orthorhombic nickel germanide(100) (Pnma, no. 62) (slab thickness = 10.6 Å) was studied in r2SCAN, where its calculated electronic band gap equals 0.00 eV.

A neutral Se vacancy (site 1 of 2) in InGa3Te2Se2 (R3m) (32-atom cell) was studied in r2SCAN+D3(BJ), where its calculated maximum gap around the Fermi energy equals 0.726 eV and its calculated HOMO-LUMO energy gap ΔEHL equals 0.726 eV.

Within r2SCAN, BiAlO3 (P4mm) is found to have an a of 3.624 angstrom and a cell parameter along the c axis of 4.497 angstrom.

Within HSE06, Au substituting for Pt in Pt1 Ti3 (Pm-3n, no. 223) (1 of 8 replaced) is found to have a substitutional energy of 1.35 eV.

Within r2SCAN, La substituting for Ba (next to 5 Ba and 4 Ga) in Au1 Ba4 Ga1 (P4/mmm, no. 123) (1 of 16 replaced) is found to have an a of 4.066 angstrom, a cell parameter along the c axis of 15.46 angstrom, an avg. dopant–NN distance (9 neighbors) of 3.616 angstrom and a lattice volume change on a per-atom basis of -1.962 %.

Within HSE06, Mg3Ge2 (P43212) is found to have a D(E) averaged from about 0.4 eV below to about 0.4 eV above EF of 0.235 states/eV per atom.

Ga substituting for Al (site 8 of 15) in Al13 Co4 (Pnnm, no. 58) (1 of 78 replaced) was studied in HSE06, where its substitutional energy equals 0.34 eV.

Na3HoCl6 (P21/c) was studied in HLE17, where its net magnetic moment μ equals 0.40 μB per atom.

The (0001) surface of Li2NiO2 (P-3m1) (14.8 Å film) was studied in WC, where its electron affinity χ equals 1.01 eV.

Within PBEsol, Tb2O3 (P-3m1) is found to have a D(E) averaged from about 0.2 eV below to about 0.2 eV above EF of 2.530 states/eV per atom, a near-EF spin polarization of -100 % and a largest atomic spin magnetic moment of 5.814 μ_B.

Li substituting for Ag (site 3 of 5) in PdAg5Sn2 (P3m1) (5% Li) was studied in HSE06, where its D(E) averaged from about 0.4 eV below to about 0.4 eV above EF equals 0.286 states/eV per atom.

The (11-20) surface of BaLaNO (R3m) (7.5 Å film) was studied in HSE06, where its calculated min. direct gap equals 1.712 eV.

A neutral S monovacancy in ordered W0.75Mo0.25S0.5Te1.5 (Pmm2, no. 25) (supercell size: 24 atoms, reference: pure elements) was studied in r2SCAN (remark: doubtful: it includes the strain energy of another functional's geometry), where its energy of formation equals 3.64 eV.

Neutral antisite Te on the Mo sublattice (site 1 of 2) in Mo2 Te8 V1 W1 (P1, no. 1) (24-site supercell) was studied in PBEsol, where its D(E) averaged from about 0.4 eV below to about 0.4 eV above EF equals 0.580 states/eV per atom, its net spin magnetic moment per cell equals 0.000 μ_B and its largest atomic spin magnetic moment equals 0.000 μ_B.

Neutral antisite S on the Sn sublattice (site 2 of 2) in ordered TaSnS3.5Se0.5 (P3m1, no. 156) (48-site supercell) was studied in LDA, where its D(E) averaged from about 0.4 eV below to about 0.4 eV above EF equals 0.311 states/eV per atom.

ordered In0.5GaAl0.5Se3 (C2/c, no. 15) was studied in HSE06, where its min. internuclear distance equals 2.381 angstrom.

K1 O5 Ru1 Sr2 (Immm, no. 71) was studied in PBEsol (remark: not the ground state), where its calculated electronic band gap equals 0.00 eV.

Ag1 B1 Ge1 O4(100) (I-4, no. 82) (slab thickness = 9.7 Å) was studied in HSE06, where its valence band maximum below the vacuum level equals 6.18 eV.

Within mBEEF, I3 Li2 Tl1 (P-4m2, no. 115) (remark: doubtful) is found to have a hole effective mass (harmonic mean over directions) of 1.425 m_e.

Within r2SCAN, Fe3 Mn1 Ni1(110) (I4mm, no. 107) (slab thickness = 7.9 Å) (remark: doubtful) is found to have a γ_surf of 2.05 J/m2.

The (010) surface of InGa4AlSb6 (Cm) (13.1 Å film) was studied in PBEsol, where its γ_surf equals 0.46 J/m2.

Within r2SCAN, a neutral N monovacancy in Ir1 N2 Sr2 (I4/mmm, no. 139) (25-site supercell) is found to have a mean outward displacement of first-shell atoms from the defect site of -0.036 angstrom and a largest atomic shift in the host crystal of 0.108 angstrom.

Mo substituting for Si (site 2 of 2) in kyanite (Al2SiO5) (1 of 4 replaced) was studied in r2SCAN+rVV10, where its calculated HOMO-LUMO energy gap ΔEHL equals 1.854 eV.

Within PBEsol, Cu substituting for Si in yttrium disilicide (P6/mmm, no. 191) (1 of 16 replaced) is found to have a D(E) averaged from about 0.4 eV below to about 0.4 eV above EF of 0.459 states/eV per atom.